Computed values

With DFT-r2SCAN, we obtain for aluminum replacing nickel at a Σ9 (221)/[1-10] symmetrical tilt grain boundary in NiAl with the CsCl structure (solute coverage 1.35 atoms/nm²) (remark: a lower structure may exist) a shortest Al-Ni distance of 2.33 Å, a shortest Al-Al distance of 2.56 Å and an expansion normal to the boundary, relative to the clean one of 0.06 Å.